Calculated properties

Pd₂IrCo₂Si₅ (space group P4mm, No. 99), at 6 GPa by r²SCAN → density of states within about 0.2 eV of the Fermi level 0.501 states/eV per atom
ZnCdO₂ (space group P4mm, No. 99), on the lattice of CdSnO2 by rev-vdW-DF2 → density of states within about 0.2 eV of the Fermi level 0.165 states/eV per atom, mean Fermi velocity 3.782 10⁵ m/s
AgNb (space group P4/nmm, No. 129), +1% biaxial strain in the (001) plane, other dimensions held by r²SCAN → density of states within about 0.2 eV of the Fermi level 0.718 states/eV per atom, mean Fermi velocity 4.267 10⁵ m/s, energy relative to the unstrained cell 3.220 meV/atom, mean in-plane stress, positive in tension 3.103 GPa
1T-PdSe2 (space group P-3m1), at 3 GPa by AM05 → density of states within about 0.2 eV of the Fermi level 0.409 states/eV per atom, mean Fermi velocity 5.811 10⁵ m/s
VTiTa₂C₄ (space group Pmmm, No. 47), -1.6% biaxial strain in the (010) plane by PBEsol → density of states within about 0.2 eV of the Fermi level 0.365 states/eV per atom, energy relative to the unstrained cell 14.29 meV/atom, mean in-plane stress, positive in tension -14.06 GPa
Ba2BiNbO6 (space group P4/mmm) by PBEsol → density of states within about 0.2 eV of the Fermi level 0.131 states/eV per atom, shear modulus (Hill average) 61.60 GPa, Young's modulus (Hill average) 157.9 GPa, elastic constant C11 251.7 GPa, elastic constant C12 71.44 GPa, elastic constant C13 51.28 GPa
NbTiPb₂O₆ (space group P4/mmm, No. 123) by LAK → density of states within about 0.2 eV of the Fermi level 0.239 states/eV per atom, spin polarisation near the Fermi level 25.03 %, largest spin moment on one atom 0.358 μB
WReS2Te2 (space group P-6m2) by TPSS → density of states within about 0.2 eV of the Fermi level 0.375 states/eV per atom
rock-salt SiC (space group Fm-3m) by PBEsol → density of states within about 0.2 eV of the Fermi level 0.140 states/eV per atom, shear modulus (Hill average) 217.6 GPa, Young's modulus (Hill average) 509.4 GPa, energy relative to the P63mc structure 657.8 meV/atom [measured: SiC (mixed 4H and 6H, P63mc): Young's modulus = 440 GPa (ceramic, 1 wt% C added, 0.22 wt% O in powder, mainly 6H); SiC (phase not stated): shear modulus = 183 GPa (ceramic, pressureless sintered, density 3163 kg/m3)]
B2 CdSc (space group Pm-3m, No. 221) by PBEsol+SOC → density of states within about 0.2 eV of the Fermi level 1.055 states/eV per atom, mean Fermi velocity 3.258 10⁵ m/s
Pd₅La (space group P6/mmm, No. 191) by PBEsol → density of states within about 0.2 eV of the Fermi level 0.883 states/eV per atom
ZrHf3N4 (space group Cmmm), on the lattice of ZrTi3N4 by PBE → density of states within about 0.2 eV of the Fermi level 0.260 states/eV per atom